formula; symmetry; system; method; remark; result
chromium sulfide chloride (CrSCl); P3m1, no. 156; atomically thin sheet, 1-layer-thick film; r2SCAN+rVV10; doubtful; ionization energy 7.0 eV
Hf3TaSe4Te4; Cm, no. 8; atomically thin sheet, 2 monolayers; DFT-LDA; -; work function 5.1 eV